Simulation summary

double perovskite strontium aluminum tantalate (Fm-3m, #225) by RPA@r2SCAN => energy relative to the P4/mmm (form 1) structure -49.03 meV/atom